DFT results

MAX-phase V$_{2}$GaC, Cr on the vanadium site, on 1 of 16 sublattice sites by DFT (PBEsol) => ΔE$_{sub}$ 0.80 eV